ωB97M-V//r2SCAN+rVV10 gives the reaction [C2H5O]* + HfCl4 → Cl* + [C2H5O]HfCl3 at a full inhibitor layer of ethanol (bound by EtOH + OH* → C2H5O* + H2O; 5.4 per nm²) on a-Al₂O₃ with a surface OH coverage of 7.2 per nm² (1.11 nm² of surface per supercell) (remark: not checked against measurements; from a constrained structure, not a true saddle; one patch of a glass that a learned potential made; the slab has a lower form) a transition-state energy (relative to the separated reactants) of -0.72 eV and an activation barrier (from the adsorbed state) of 0.46 eV.
ωB97M-V/SMD//B3LYP-D4 gives Si-Si bond cleavage in SiH(SiH₃)₂-SiH₃ (a cluster model of silicon) by HF in aqueous solution (with 3 extra water molecules treated explicitly, 1 mol L⁻¹ etchant, direct pathway involving no adduct) (remark: this method missed its lab check) a Gibbs energy of the reactant complex relative to the separated reactants (25 °C) of 31.8 kJ/mol, a Gibbs energy of the transition state relative to the separated reactants (Si-F forms, Si-Si breaks and 3 H transfers, 25 °C) of 119.2 kJ/mol and a Gibbs energy of the product complex relative to the separated reactants (25 °C) of -40.8 kJ/mol.
r2SCAN+rVV10 gives the reaction [C11H19O2]* + Mo(CO)6 → [C11H19O2]Mo(CO)5* + CO at a full inhibitor layer of 2,2,6,6-tetramethyl-3,5-heptanedione (enol) (bound by Hthd + OH* → C11H19O2* + H2O; 1.4 per nm²), less one molecule per cell, on amorphous SiO2 with 4.1 OH per nm² (1.45 nm² cell) (remark: not checked against measurements; from a constrained structure, not a true saddle; one patch of a glass that a learned potential made; the slab has a lower form) a transition-state energy (relative to the separated reactants) of 1.84 eV and an activation barrier (from the adsorbed state) of 2.68 eV.
LAK gives PbTaS₂ (P6₃/mmc) (r2SCAN-optimized geometry) a ballistic conductance per area (across the (0001) plane) of 0.153 ×10¹⁵ S/m², a ballistic conductance per area (across the (10-10) plane) of 0.395 ×10¹⁵ S/m², a ballistic conductance per area (across the (11-20) plane) of 0.376 ×10¹⁵ S/m² and a ballistic conductance per area (across the (10-11) plane) of 0.399 ×10¹⁵ S/m².
r²SCAN predicts that N incorporated on the S sublattice in 2H-moly disulfide (2H polytype, experimental lattice constants, charge state -1) has a Bader charge of Mo (mean over 3 atoms 2.0 Å from the defect's centre) of 1.39 e, a Bader charge of S (one atom 2.7 Å from the defect's centre) of -0.62 e, a Bader charge of S (mean over 6 atoms 3.2 Å from the defect's centre) of -0.65 e, a Bader charge of Mo (mean over 3 atoms 3.8 Å from the defect's centre) of 1.26 e, a Bader charge of S (mean over 2 atoms 4.0 Å from the defect's centre) of -0.62 e and a Bader charge of S (one atom 4.1 Å from the defect's centre) of -0.65 e.
scalar-relativistic r2SCAN gives a free pair of neutral phosphorus and copper atoms (interaction energy as a fraction of the bare internuclear repulsion, lowest state identified) (remark: not checked against measurements) a screening function (1.8 Å apart) of -0.000523 and a screening function (2 Å apart) of -0.000810.
r2SCAN on r2SCAN+rVV10 geometries predicts that intact adsorbed CF on adsorbate-free Ru (0001) facet (at a coverage of 0.99/nm²) has a work function with the adsorbate of 5.23 eV.
optB88-vdW//r2SCAN+rVV10 predicts that the reaction RuO4 → RuO3(H)* + O(H)* (in which its Ru-O bond parts, with what it took from the surface in brackets) on 4H-SiC(0001), with one H on each top Si atom (0.98 nm² cell) (remark: r2SCAN+rVV10 missed its lab check on barriers; on the hexagonally stacked one of this polytype's two terraces) has an activation barrier (from the adsorbed state) of 0.49 eV, a transition-state energy (relative to the separated reactants) of 0.16 eV and a largest barrier from a minimum on the path itself of 1.78 eV.
RPBE ΔSCF on r2SCAN+rVV10 geometries gives a C atom (bonded to 2 H, O and C) of intact adsorbed EtOH on adsorbate-free Rh (111) facet (at a coverage of 1.01/nm²) (remark: not checked against measurements) a core-level C 1s binding-energy shift (relative to C bonded to 2 H, O and C in gaseous EtOH, after adding the adsorbate-free surface's work function) of -1.11 eV.
CCSD(T)//ωB97X-D3(BJ) gives the gas-phase conversion of Al(CH₃)₂Cl to Al(CH₃)ClI via protonolysis by HI with release of CH₄ a reaction enthalpy at 298 K of -146.2 kJ/mol.
HSE06 ΔSCF on r2SCAN+rVV10 geometries gives a surface Ge atom (bonded to 4 Ge; level with the surface's top heavy atom; one of 3 alike) of bare Ge(111), with adatoms and rest atoms (2×2) (remark: the real surface's full reconstruction is left out; a 3p hole stands in for the 3d one) a core-level Ge 3d5/2 binding energy (from the vacuum level, calibrated to one measured line) of 33.92 eV and a core-level Ge 3d5/2 binding-energy shift (relative to the substrate's own line) of 0.09 eV.
HSE06 predicts that the C interstitial in gallium monoarsenide (GaAs) (charge 0, spin 1, about Cs symmetry, nucleus: Ga with 1 C at 1.97 Å and 3 As at 2.43 to 2.54 Å, 1.97 Å from the atom with the most spin, the lower in isotropic coupling's size of 2 such) (remark: the isotropic part lacks core polarization) has a principal ⁶⁹Ga hyperfine value (smallest in size) of 69.0 MHz, a principal ⁶⁹Ga hyperfine value (middle in size) of 69.5 MHz and a principal ⁶⁹Ga hyperfine value (largest in size) of 81.1 MHz.
r²SCAN predicts that polar Pca2₁ HfO₂ with cation-site Al and anion-site F fractions of 3.12% and 1.56% respectively (unstressed, a single quasi-random Hf₃₁AlO₆₃F supercell, uniform P reversal in which polar and spacer layers trade places) (remark: not checked against measurements) has a switching barrier of 53.1 meV per formula unit, an energy of the reversed state relative to the start, with the dopants left in place of 14.0 meV per formula unit and a spontaneous polarization (half the charge switched along c) of 47.9 μC/cm².
optB88-vdW//r2SCAN+rVV10 gives an inhibitor layer of 1,3-dimethylimidazol-2-ylidene (bound by IMe → C5H7N2* + ½ H2) on bare (110) face of tungsten (1.48 nm² of surface per supercell) (remark: r2SCAN+rVV10 missed its lab check on layers' densities and losses; the full layer is bonded otherwise than a lone molecule) a saturation coverage (until sites run out or further molecules gain over 2.0 eV less than the first) of 4.0 molecules per nm².
r²SCAN predicts that the vacancy–H complex (Va_Hf–Hᵢ) in baddeleyite-type hafnium(IV) oxide (charge -3, C1 symmetry, local vibrational mode: the highest of 2, mainly a stretch of O-H) (remark: rough, as the stretch pulls hard on its neighbours) has an isotope shift of the harmonic wavenumber (D in place of the defect's H) of -897.0 cm-1, a harmonic H/D wavenumber ratio (D in place of the defect's H) of 1.371 and an isotope shift of the harmonic wavenumber (¹⁸O in place of ¹⁶O at an O 0.99 Å from the defect's H) of -11.3 cm-1.
r²SCAN predicts that an O atom (bonded to 2 In and 2 Zn; 3.97 Å from the defect) at interstitial H (charge +1; as a hydroxyl; nearest metals Ga at 2.4 Å, In at 2.7 Å, Ga at 2.8 Å, In at 2.8 Å and In at 2.8 Å) in amorphous InGaZnO_x (In/Ga/Zn molar ratio 4/2/3) (remark: such values missed their lab check; a learned potential made the glass) has a quadrupole coupling C_Q of ¹⁷O of 2.50 MHz and a field-gradient asymmetry η of 0.37.
B3LYP-D4/C-PCM gives the aqueous oxidation of the Si-H bond of Si(SiH3)3-H (a cluster model of silicon) by peracetic acid with HF (3 further explicit waters, etchant at 1 mol/L, its parts already together, one-step oxidation) (remark: this method missed its lab check; B3LYP-D4 and ωB97M-V disagree, so the saddle may be misplaced) a Gibbs energy rise at 25 °C (between the two points that set ωB97M-V's barrier) of 100.4 kJ/mol.
r2SCAN+rVV10 gives one Fe atom on free-standing monolayer 1T-SnS2 with two S vacancies, one in each face and as close as they can be (at the transition state for passing through) a distance from the sheet's mid-plane of 0.11 Å, a Bader charge of Fe of 0.55 e, a Hirshfeld moment of Fe of 3.13 μB, a net spin moment of 4 μB, a shortest Fe-S distance of 2.14 Å and a shortest Fe-Sn distance of 2.45 Å.
r2SCAN+rVV10//rev-vdW-DF2 predicts that the decomposition of chemisorbed or physisorbed TiH(NH₂)Cl to surface-bound Ti(NH₂)Cl and H on N/Ti-terminated TiN(100) (remark: the same calculation in rev-vdW-DF2 missed its lab check) has an activation barrier from the adsorbed reactant of 1.22 eV.
optB88-vdW//rev-vdW-DF2 gives the reaction CH3CCHC(CH)O* + O* → CH3CCHC(C)O* + OH* on Mo(321) (remark: the same calculation in rev-vdW-DF2 missed its lab check) an activation barrier from the separately adsorbed reactants of 1.19 eV.
B3LYP-D4/C-PCM with no outer waters gives aqueous [Sr(C4H4O6)(H2O)7] (capped square antiprismatic, singlet, ligand bound by 2 carboxyl O, protonated at alcohol O ×2; ligand, in any protonation state: L-tartrate) a shortest bond length from Sr to the ligand's carboxyl O of 2.602 Å, a longest bond length from Sr to the ligand's carboxyl O of 2.651 Å, a shortest bond length from Sr to water of 2.649 Å and a longest bond length from Sr to water of 2.759 Å.
transition-state theory with Eckart tunneling on PBE0-D3(BJ)//ωB97X-D3(BJ) predicts that the gas-phase reaction CH3CH2OH + SiCl(OSiH3)3 → HCl + Si(OSiH3)3(OCH2CH3) (second reactant: a molecular model of a chloride; surface modeled: silica) (remark: not checked against measurements) has a log10 of the rate constant in cm³ molecule⁻¹ s⁻¹ (100 °C, high-pressure limit) of -24.2, a log10 of the rate constant in cm³ molecule⁻¹ s⁻¹ (200 °C, high-pressure limit) of -22.6, a log10 of the rate constant in cm³ molecule⁻¹ s⁻¹ (300 °C, high-pressure limit) of -21.6 and a log10 of the rate constant in cm³ molecule⁻¹ s⁻¹ (400 °C, high-pressure limit) of -20.8.
B3LYP-D4/C-PCM gives the second transition state in the aqueous cleavage of the Si-O bond of SiF3-OSi(OH)3 (a cluster model of SiO2) by water (helped by H2PO4⁻) (3 further explicit waters, etchant at 1 mol/L, associative path; at this point: H transfer) a Si-O distance (bond to the leaving group) of 1.631 Å and a magnitude of the imaginary frequency of 576 cm-1.
PBE0-D3(BJ)//ωB97X-D3(BJ) predicts that SnCl(NH₂)⁻ formation by electron attachment to gas-phase SnCl₂(NH₂) with loss of a neutral chlorine atom (remark: not checked against measurements) has a thermochemical threshold energy at 0 K of 1.15 eV.
scalar-relativistic PBE0 gives a free pair of neutral fluorine and sodium atoms (lowest state found, classical two-body scattering using the repulsive portion of V(R), COM collision energy) (remark: not checked against measurements) a momentum-transfer cross section (at 100 eV) of 1.88 Å², a momentum-transfer cross section (at 300 eV) of 0.929 Å², a momentum-transfer cross section (at 1000 eV) of 0.407 Å² and a momentum-transfer cross section (at 3000 eV) of 0.156 Å².
r2SCAN+rVV10 gives a parallel SnS₂ (top)/ZrS₂ (bottom) bilayer along the AbC AbC → AbC BcA sliding path (stacking listed bottom to top, anions in uppercase, layers strained to a common in-plane lattice constant) (remark: not checked against measurements) a sliding barrier (out of AbC AbC stacking) of 20.99 meV per unit cell, a sliding barrier per area (out of AbC AbC stacking) of 1.804 meV/Å², a sliding barrier (out of AbC BcA stacking) of 7.86 meV per unit cell and a peak interlayer shear stress (out of AbC AbC stacking) of 381 MPa.
r2SCAN-D4/SMD//B3LYP-D4 gives the aqueous cleavage of the Si-O bond of SiF3-OSO2OH (a cluster model of SiO2 in sulfuric acid) by water (associative pathway in pure water, 3 extra explicit H2O) (remark: this method missed its lab check) a Gibbs energy barrier at 25 °C (largest rise from the reactants or any minimum reached first) of 15.3 kJ/mol and a log10 of the Eyring rate per bond in s⁻¹ (25 °C, in pure water) of 10.1.
r2SCAN+rVV10 predicts that the reaction HBpin → B(pin)* + H* (HBpin = pinacolborane) on bare (111) face of copper (0.88 nm² of surface per supercell) (remark: not checked against measurements) has a reaction energy (from the separated reactants to the adsorbed products) of -0.80 eV.
r²SCAN gives lanthanum-doped wurtzite AlN (8.33% of cation sites) with dopants only in alternate basal planes (no external stress, supercell composition Al₄₄La₄N₄₈) a longitudinal sound speed along c at open circuit of 10.02 km/s.
r2SCAN + transition-state theory predicts that interstitial H in amorphous In-Ga-Zn-O with an In:Ga:Zn atomic ratio of 1:3:2 (structure 1, 168 atoms per cell) (remark: a learned potential made the glass; the activation energy is too high, to judge by measurements) has a log10 of the defect's diffusivity in cm²/s (charge +1, at 100 °C) of -19.5, a log10 of the defect's diffusivity in cm²/s (charge +1, at 200 °C) of -15.6, a log10 of the defect's diffusivity in cm²/s (charge +1, at 300 °C) of -13.1 and a log10 of the defect's diffusivity in cm²/s (charge +1, at 400 °C) of -11.3.
PBE0-D3(BJ) on r2SCAN+rVV10 geometries predicts that the reaction Si-O + NH3 → Si-NH2 + H-O of one molecule with one Si-O bond in low-k organosilicate glass (SiCOH) with a 1:3 CH3:Si ratio (Si₃₀C₁₀O₅₅H₃₀ supercell) (single 1.62 Å bond picked for low TS energy, attacked Si 4-fold coordinated by O, leaving O 2-fold coordinated by Si, bond angle at that O 122°) (remark: barely checked against measurements; the glass is a bond-switching model; probably about 0.2 eV too low, to judge by coupled cluster on molecules) has a transition-state energy (relative to the free gas and the empty glass) of 0.74 eV.
harmonic transition-state theory on r2SCAN+rVV10//rev-vdW-DF2 predicts that cyclo[CH(SiCl₃)CHCHCHCH]* → Cp(ads) + SiCl₃* on the Si-terminated (111) surface of NiSi₂ (remark: the same calculation in rev-vdW-DF2 missed its lab check on barriers) has a log10 of the forward rate constant in s⁻¹ (200 °C) of -3.1, a log10 of the forward rate constant in s⁻¹ (300 °C) of -0.2, a log10 of the forward rate constant in s⁻¹ (400 °C) of 1.9, a log10 of the backward rate constant in s⁻¹ (300 °C, per site at unit coverages) of -2.7 and a log10 of the reaction probability per collision from the gas (300 °C) of -5.3.